{"formula": "originally bare monoclinic HfO₂(1̄11) to which HBr has been added at 0.8 per nm²", "case": "recoil ejection of H from the surface, PKA: H with 1 H–O bond to the surface, depth from topmost atom: 0.39 Å, direction: outward normal, cell: 1.31 nm², temperature: 0 K", "xc": "r2SCAN molecular dynamics", "remark": "not checked against measurements; from the kinematics of one elastic head-on hit from behind, so not a sputtering threshold", "kinematic minimum of the He ion energy for producing the threshold recoil [eV]": 8.64, "kinematic minimum of the Ne ion energy for producing the threshold recoil [eV]": 30.7, "kinematic minimum of the Ar ion energy for producing the threshold recoil [eV]": 57.9, "kinematic minimum of the Kr ion energy for producing the threshold recoil [eV]": 118, "kinematic minimum of the Xe ion energy for producing the threshold recoil [eV]": 184, "minimum electron kinetic energy needed to reach the recoil threshold [keV]": 2.55}
{"formula": "alpha-Al2O3", "sg": "R-3c", "case": "La on Al's site next to Zr on Al's site, charge +2, spin 1/2, about C1 symmetry, nucleus: O with 3 Al at 1.87 to 1.94 Å, 1 O at 2.09 Å and 1 La at 2.21 Å, 2.09 Å from the atom with the most spin", "xc": "r2SCAN on HSE06 geometries", "remark": "in a test radical the isotropic part was over 25% off the all-electron value", "isotropic hyperfine parameter a for ¹⁷O [MHz]": -83.5, "A_dip(¹⁷O) (A∥ = A_iso + 2A_dip) [MHz]": -59.5}
{"formula": "the reaction SiH4* → SiH3* + H* on Si-terminated NiSi2(111) precovered with 1.7 PF3 per nm²", "case": "1.15 nm² cell", "xc": "RPBE//rev-vdW-DF2", "remark": "not checked against measurements; an adsorbed state may be short-lived", "ΔE_rxn (species adsorbed separately) [eV]": -0.71}
{"formula": "amorphous gallium zinc oxide with an atomic Ga:Zn ratio of 1:1", "case": "O atom (neighbours Ga at 1.84 Å (which has 4 O), Zn at 1.92 Å (3 O), Zn at 1.93 Å (4 O); 2.82 Å from the defect) at an O vacancy holding one H (charge -1; as H on metal; the missing O was bonded to 1 Ga and 3 Zn; nearest metals Zn at 1.7 Å, Zn at 1.9 Å, Ga at 2.2 Å, Zn at 2.6 Å and Ga at 3.2 Å)", "xc": "r2SCAN ΔSCF", "remark": "not checked against measurements; a learned potential made the glass; metals trap two of the electrons; without the cell's charged background, about 0.2 eV higher per unit of positive charge", "O 1s binding energy relative to the average for oxygen in the defect-free film [eV]": -0.47}
{"formula": "substitutional F at the O site in amorphous Ga₂O₃", "case": "site: O, original coordination: 3 Ga (1.84, 1.84, 1.91 Å), Fermi level: CBM, reference states: ½F₂ and ½O₂", "xc": "HSE06", "remark": "a learned potential made the glass; not checked against measurements; one site in one model; may include the glass's own relaxation; includes a lasting rearrangement of the glass", "formation energy in charge state +1 [eV]": 0.50}
{"formula": "an O vacancy near the interface of amorphous HfO2 on amorphous Al2O3", "case": "1.9 Å into the amorphous Al2O3 from interface 1, at a site bonded to 3 Al, Fermi level at the VBM of amorphous HfO2, against O2 molecules", "xc": "HISS", "remark": "one site in one model; not checked against measurements", "defect formation energy in charge state +1 [eV]": 2.32, "defect formation energy in charge state 0 [eV]": 6.45}
{"formula": "half-monolayer (2×1) phase of O in triply coordinated sites on Mo(110)", "case": "N atom (in C9H17HfN2; bonded to 2 C and Hf, and to Mo of the surface) of reacted HfCp(NMe2)3 (split into C9H17HfN2 (on Mo and O) and C2H6N (on Mo)), surface concentration Γ = 0.89 nm⁻²", "xc": "r2SCAN ΔSCF on r2SCAN+rVV10 geometries", "remark": "not checked against measurements; other products may be lower", "core-level N 1s binding-energy shift (relative to N bonded to 2 C and Hf in gaseous HfCp(NMe2)3, a mean over 3 such atoms, after adding the adsorbate-free surface's work function) [eV]": 0.38, "initial-state part of the N 1s shift (relative to N bonded to 2 C and Hf in gaseous HfCp(NMe2)3, a mean over 3 such atoms, after adding the adsorbate-free surface's work function) [eV]": 2.51, "final-state (screening) part of the N 1s shift (relative to N bonded to 2 C and Hf in gaseous HfCp(NMe2)3, a mean over 3 such atoms, after adding the adsorbate-free surface's work function) [eV]": -2.13}
{"formula": "aluminum on the silicon site in an amorphous HfO₂/amorphous SiO₂ stack between TiN(001) electrodes with 1.7 excess oxygen atoms per nm²", "case": "2.9 Å from the electrode's outer plane at interface 2 (with the amorphous SiO2), at a site bonded to 4 O, 8.6×10¹³ per cm²", "xc": "LAK", "remark": "one site in one model; not checked against measurements", "formation energy at the electrode's Fermi level (against fcc Al and Si) [eV]": -0.93}
{"formula": "EtOH adsorbed on α-cristobalite SiO2(101) with 4.9 OCH3 per nm²", "case": "undissociated, 0.61 molecules/nm²", "xc": "r2SCAN+rVV10", "remark": "distant slab atoms move, so it may depend on the cell's size", "surface distortion energy [eV]": 0.07, "ΔE_def of the adsorbate [eV]": 0.01, "adsorbate-slab interaction energy, excluding deformation energies [eV]": -0.62, "nonlocal dispersion contribution to the adsorption energy [eV]": -0.24}
{"formula": "Si2 W1", "sg": "I4/mmm", "case": "Si self-interstitial", "xc": "r2SCAN + transition-state theory with r2SCAN vibrations", "remark": "this method missed its lab check on diffusion in compounds", "log10 D_d ∥ c (defect diffusivity in cm²/s, T = 300 °C)": -23.7}
{"formula": "adsorbate-free β-Si₃N₄(0001)", "case": "C atom (bonded to H and 2 C; one of 4 alike) of intact adsorbed ZrCp(NMe2)3, surface concentration Γ = 0.67 nm⁻²", "xc": "r2SCAN ΔSCF on r2SCAN+rVV10 geometries", "remark": "not checked against measurements; the surface is metastable, as it has a lower form; partly dissociated, with a bond stretched by over 18%", "core-level C 1s binding-energy shift relative to C bonded to H, 2 C and Zr in gaseous ZrCp(NMe2)3 [eV]": -0.80, "initial-state part of the C 1s shift (relative to C bonded to H, 2 C and Zr in gaseous ZrCp(NMe2)3) [eV]": 0.06, "final-state (screening) part of the C 1s shift (relative to C bonded to H, 2 C and Zr in gaseous ZrCp(NMe2)3) [eV]": -0.86}
{"formula": "reaction Ti(N(CH3)2)3Cp(g) + (CH3)3CNH2(g) → TiN(s) + CpH(g) + CH3C(CH2)CH3(g) + 3 CH3NCH2(g) + 5/2 H2(g)", "xc": "RPBE//rev-vdW-DF2", "remark": "this method missed its lab check, putting depositions too far uphill", "reaction energy from total electronic energies [eV]": 2.75, "thermodynamic driving force as ΔG of reaction at 200 °C, each gas at 1 bar [eV]": -1.96, "thermodynamic driving force as ΔG of reaction at 300 °C, each gas at 1 bar [eV]": -2.75, "thermodynamic driving force as ΔG of reaction at 400 °C, each gas at 1 bar [eV]": -3.55}
{"formula": "gaseous CF2Cl2", "case": "name: dichlorodifluoromethane", "xc": "binary-encounter-Bethe (BEB) theory on G0W0 levels//ωB97X-D3(BJ)", "remark": "not checked against measurements", "electron-impact ionisation rate coefficient for Maxwellian electrons at kT = 2 eV [m³/s]": 8.4e-17, "electron-impact ionisation rate coefficient for Maxwellian electrons at kT = 3 eV [m³/s]": 1e-15, "electron-impact ionisation rate coefficient for Maxwellian electrons at kT = 5 eV [m³/s]": 8.6e-15, "electron-impact ionisation rate coefficient for Maxwellian electrons at kT = 10 eV [m³/s]": 5.5e-14}
{"formula": "a Ga vacancy near the interface of pseudomorphic Al0.25Ga0.75N on GaN(0001)", "case": "3.5 Å into the Al0.25Ga0.75N from interface 2, the N face, (000-1), of GaN against Al0.25Ga0.75N, at a site bonded to 4 N", "xc": "HSE06", "remark": "one site in one model; a broken-symmetry spin state", "integrated spin density in charge state +1 [μB]": 0.00, "shortest N-N distance across the vacancy in charge state +1 [Å]": 3.58, "largest atomic Hirshfeld spin population, on N, charge state +1 [μB]": -0.75}
{"formula": "amorphous In-Ga-Zn oxide (In:Ga:Zn = 1:3:6)", "case": "random O atom, defect-free", "xc": "r2SCAN with a full core hole", "remark": "such values missed their lab check; a learned potential made the glass", "O K-edge XANES onset at 0.25 Mb (mean of the 6 sites with 1 In and 3 Zn nearest neighbours, broadened by 1 eV, energy scale aligned to the measured ZnO peak) [eV]": 531.95, "arithmetic mean of the oxygen K-edge onsets of the 3 sites whose bonding environment is 4 Zn (defined at 0.25 Mb, 1 eV spectral broadening, energy axis calibrated with the measured ZnO peak) [eV]": 532.24, "centre of gravity of the oxygen K-edge absorption spectrum over 528–548 eV, with 1 eV broadening and calibration to the measured peak of ZnO, averaged across 64 sites [eV]": 538.59, "O K-edge absorption centroid (528–548 eV, 1 eV broadening, calibrated to the measured ZnO peak, minimum over 64 sites) [eV]": 538.13, "O K-edge absorption centroid (528–548 eV, 1 eV broadening, calibrated to the measured ZnO peak, maximum over 64 sites) [eV]": 539.15, "1σ width of the distribution of O K-edge spectral centroids over 64 absorbing sites [eV]": 0.19}
{"formula": "V2AlC", "sg": "P63/mmc", "case": "Os migration by the vacancy mechanism, on Al's site, paired with a vacancy of Al", "xc": "PBEsol on r2SCAN geometries", "remark": "the same calculation in r2SCAN missed its lab check", "diffusion activation energy at constant vacancy concentration [eV]": 1.37}
{"formula": "HCO_ads → CO_ads + H_ads on aluminum-terminated Ni₂Al₃(101̄1)", "xc": "r2SCAN+rVV10//rev-vdW-DF2", "remark": "not checked against measurements", "ΔE_rxn (species adsorbed separately) [eV]": 1.02}
{"formula": "amorphous In-Zn oxide (In:Zn = 2:1)", "case": "O atom (neighbours In at 2.10 Å (which has 4 O), In at 2.11 Å (5 O), In at 2.17 Å (5 O); 1.89 Å from the defect) at an O vacancy (charge +2; the missing O was bonded to 2 In and 1 Zn; nearest metals In at 2.4 Å, Zn at 2.6 Å, In at 2.8 Å, In at 3.0 Å and In at 3.1 Å), 1 eV broadening, energy scale calibrated to ZnO's measured peak", "xc": "r2SCAN with half a core hole", "remark": "such values missed their lab check; a learned potential made the glass", "O K-edge onset energy (σ = 0.25 Mb) [eV]": 531.27, "E_centroid (O K-edge XAS, 528–548 eV) [eV]": 538.28, "O K-edge XAS peak position (1st of 2 peaks) [eV]": 533.3, "energy of the 2nd of 2 maxima in the oxygen K-edge X-ray absorption spectrum [eV]": 536.9}
{"formula": "clean CaO(100)", "case": "reaction Ca* + 2 Htfac(g) → Ca vacancy holding 2 H + Ca(tfac)2(g) (tfac = trifluoroacetylacetonate) at a top Ca atom (originally bonded to 5 O), 1.37 nm² surface cell", "xc": "rev-vdW-DF2//r2SCAN+rVV10", "remark": "r2SCAN+rVV10 missed its lab check on which materials etch", "overall ΔE per removed atom [eV]": -0.64}
{"formula": "amorphous indium gallium oxide with an atomic In:Ga ratio of 3:1", "case": "O atom (bonded to 4 In; 2.71 Å from the defect) at interstitial H (charge +1; as a hydroxyl; nearest metals In at 2.4 Å, In at 2.4 Å, In at 2.8 Å, In at 2.9 Å and In at 2.9 Å)", "xc": "LAK on r2SCAN geometries", "remark": "such values missed their lab check; a learned potential made the glass", "¹⁷O quadrupolar coupling constant C_Q [MHz]": 1.51}
{"formula": "the reaction Al(N(CH3)2)Cl2* → AlCl2* + N(CH3)2* on Al/Ru-terminated RuAl(110)", "xc": "optB88-vdW//rev-vdW-DF2", "remark": "the same calculation in rev-vdW-DF2 missed its lab check", "E_a from the adsorbed reactant [eV]": 0.59, "transition-state energy relative to the gas-phase reactant [eV]": -2.01}
{"formula": "the aqueous cleavage of the Si-N bond of SiF3-N(SiH3)2 (a cluster model of silicon nitride) by HF", "case": "6 further explicit waters, etchant at 1 mol/L, an alternative to the lowest path found, associative path", "xc": "ωB97M-V/C-PCM//B3LYP-D4", "remark": "this method missed its lab check; rough, as a constrained structure stands in for a saddle; ωB97M-V's Si-N barriers are far below those from measured etch rates", "Gibbs energy of activation at 25 °C taken as the largest increase from the reactants or any preceding minimum [kJ mol⁻¹]": 36.0}
{"formula": "Pca2₁ HfO₂ with 6.25% Sn on the cation sites", "case": "coherent with the (111) plane of the polar phase at +2% biaxial strain, in its own most stable orientation, one SQS supercell (Hf₃₀Sn₂O₆₄)", "xc": "r2SCAN", "remark": "not checked against measurements", "computed band gap E_g (counting any defect levels) [eV]": 4.54}
{"formula": "Si(100)-(2×1), with one OH and one H on each dimer, and every OH on the same side of the row", "case": "Cl atom (in a molecule with no bond to the surface; bonded to 3 F) of intact adsorbed ClF3, coverage 0.85 per nm²", "xc": "HSE06 ΔSCF on r2SCAN+rVV10 geometries", "remark": "the surface is metastable, as it has a lower form; at best metastable, as a reacted form is lower; less sure, as electrons probably drifted into a level that the hole pulls down; a charge-transfer final state, so the main line may lie higher; functionals disagree widely", "Cl 2p3/2 binding energy (referenced to the vacuum level of the adsorbate-free surface, calibrated to one measured line) [eV]": 207.94}
{"formula": "amorphous gallium zinc oxide with an atomic Ga:Zn ratio of 2:1", "case": "O atom (bonded to 2 Ga and 1 Zn at 1.82 to 2.04 Å), defect-free, melt-quenched sample 7", "xc": "r2SCAN", "remark": "such values missed their lab check; a learned potential made the glass", "¹⁷O quadrupolar coupling constant C_Q [MHz]": 6.73, "quadrupolar asymmetry parameter η_Q": 0.44}
{"formula": "SiH₄ on Rh(111) with 11.9 preadsorbed F atoms per nm²", "case": "surface cell area 1.01 nm²", "xc": "RPBE//rev-vdW-DF2", "remark": "the same calculation in rev-vdW-DF2 missed its lab check on clean surfaces; it may split as it lands", "adsorbate binding energy (negative = attractive) [eV]": -0.06}
{"formula": "strontium and tin co-doped zinc blende AlN, 25 at.% Sr and 25 at.% Sn on the cation sublattice", "case": "no applied stress, one SQS realization with cell contents Al₂₄Sr₁₂Sn₁₂N₄₈", "xc": "r2SCAN+rVV10", "effective CN of Al": 3.7, "mean interatomic distance from Al to its bonded neighbors [Å]": 1.916, "effective CN of Sn": 3.9, "mean interatomic distance from Sn to its bonded neighbors [Å]": 2.084, "effective CN of Sr": 4.0, "mean interatomic distance from Sr to its bonded neighbors [Å]": 2.418}
{"formula": "SiHCl₃(ads) → SiCl₃(ads) + H(ads) on MoSi₂(112) (tetragonal, Si termination, F precoverage 14.5 nm⁻²)", "case": "surface cell area 1.24 nm²", "xc": "RPBE//rev-vdW-DF2", "remark": "the layer has a lower arrangement that the search missed; the surface itself rearranges; the layer rearranges into a higher form than its reference, and a lower one may exist; may include a further rebuilding of the surface", "transition-state energy relative to the gas-phase reactant [eV]": 2.61, "transition-state destabilisation relative to the clean surface, both energies referenced to the gas (positive = less stable) [eV]": 1.71}
{"formula": "O interstitial near the amorphous HfO₂/amorphous In₂O₃ interface", "case": "d = 6.9 Å from interface 1 into a-In₂O₃, bonding: 2 O (q = +2), 4 In (q = -2)", "xc": "r2SCAN", "remark": "one site in one model; its depth differs with its charge; the same calculation in HSE06 missed its lab check", "effective correlation energy U (negative for negative-U behavior), charge state +1 [eV]": 0.09, "effective correlation energy U (negative for negative-U behavior), charge state 0 [eV]": 0.82, "effective correlation energy U (negative for negative-U behavior), charge state -1 [eV]": -0.81}
{"formula": "(Mg, Nb):ZrO₂, antipolar orthorhombic Pbca, Mg/(all cations) = 6.25%, Nb/(all cations) = 12.5%", "case": "no applied stress, one SQS realization with cell contents Zr₂₆Nb₄Mg₂O₆₄", "xc": "PBEsol", "remark": "not checked against measurements", "relative energy (polar Pca2_1 phase = 0) [meV per formula unit]": -5.7}
{"formula": "the reaction Al(CH3)2Cl* → Al(CH3)2* + Cl* on Al/Ni-terminated NiAl(110) precovered with 1.2 iPr-amd per nm²", "case": "1.64 nm² cell, iPr-amd: N,N'-diisopropylacetamidinate", "xc": "harmonic transition-state theory on RPBE//rev-vdW-DF2", "remark": "may be too fast, as any rise to the separated fragments isn't counted; the reactant is unbound in this method, so this means little", "log10 of the forward rate constant in s⁻¹ at 200 °C": 7.5, "log10 of the forward rate constant in s⁻¹ at 300 °C": 8.4, "log10 of the forward rate constant in s⁻¹ at 400 °C": 9.1}
{"formula": "monoclinic (P21/c) Hf₀.₅Zr₀.₅O₂ with Y on 6.25% of cation sites and H on 3.12% of anion sites", "case": "no applied stress, one SQS realization with cell contents Hf₁₅Zr₁₅Y₂O₆₂H₂", "xc": "HSE06 on r2SCAN+rVV10 geometries", "remark": "not checked against measurements", "computed band gap E_g (counting any defect levels) [eV]": 5.48}